First-principles data

Calculations on the (0001) Ag₆CdF₁₂ surface (space group R-3) with r²SCAN yield a surface energy of 0.28 J/m².
Calculations on the (112) In₅PtTb surface (space group P4/mmm) with r²SCAN yield a surface energy of 0.69 J/m².
Calculations on the (20-1) C₇H₄OClF surface (space group P2₁/c) with r2SCAN+rVV10 yield a surface energy of 0.13 J/m².
With r²SCAN, we obtain for the (100) Al₃TaZr₄ surface (space group I4/mcm) a surface energy of 2.06 J/m².
Calculations on the (104) BeOs₃Ti₄ surface (space group P4/mmm) with r²SCAN yield a surface energy of 2.88 J/m².
With r²SCAN, we obtain for the (111) surface of La3YO6 (space group Ia-3) a surface energy of 0.78 J/m².
Calculations on the (21-30) BPt₂Sr surface (space group P6₂22) with r²SCAN yield a surface energy of 1.15 J/m².
Calculations on the (11-20) LiO₃U surface (space group R3c) with r²SCAN yield a surface energy of 1.09 J/m².
With r²SCAN, we obtain for the (010) HfO₄V surface (space group C2/m) a surface energy of 1.02 J/m².
With r²SCAN, we obtain for the (221) KNaSe₃ surface (space group Cmc2₁) a surface energy of 0.25 J/m².
Calculations on the (010) Fe₂Si₃Y₃ surface (space group Cmcm) with r²SCAN yield a surface energy of 1.05 J/m².
With r²SCAN, we obtain for the (001) AsCuSiZr surface (space group P4/nmm) a surface energy of 1.51 J/m².
With r²SCAN, we obtain for the (0001) Al₂As₂O₇Sr surface (space group R32) a surface energy of 0.80 J/m².
Calculations on the (102) CuGaSSe surface (space group I2₁2₁2₁) with r²SCAN yield a surface energy of 0.52 J/m².
With r2SCAN+rVV10, we obtain for the (20-1) surface of Cu2Al2Te3Se (space group C2) a surface energy of 0.58 J/m².
With r²SCAN, we obtain for the (20-21) GeN₂Ti₃ surface (space group P6₃/mmc) a surface energy of 1.68 J/m².
Calculations on the (110) surface of Mn3P (space group I-4) with r²SCAN yield a surface energy of 1.12 J/m².
With r²SCAN, we obtain for the (001) Fe₆Ga₆Y surface (space group Immm) a surface energy of 1.66 J/m².
Calculations on the (100) IPdSe₂ surface (space group Pmma) with r2SCAN+rVV10 yield a surface energy of 0.29 J/m².
Calculations on the (010) surface of W3NiB3 (space group Cmcm) (no spin) with r²SCAN yield a surface energy of 3.54 J/m².
Calculations on the (001) MoScSi surface (space group Pnma) with r²SCAN yield a surface energy of 2.28 J/m².
With r²SCAN, we obtain for the (110) Fe₂MnSn₃ surface (space group Cmmm) a surface energy of 1.00 J/m².
Calculations on the (10-3) Se₃Zr surface (space group P2₁/m) with r2SCAN+rVV10 yield a surface energy of 0.33 J/m².
Calculations on the (011) AgInSeTe surface (space group I2₁2₁2₁) with r2SCAN+rVV10 (remark: perhaps lowered by a distortion) yield a surface energy of 0.40 J/m².